Si: the Si(001) surface with 1 Cl, 1 P, 1 Si and 2 H added, structure 07f370 | PBEsol | energy relative to the starting structure 0.52 eV
configuration 465821 of the (+1 F, +2 H, −1 O) defect with charge +1 in m-HfO2 | PBEsol | energy relative to the starting structure -1.19 eV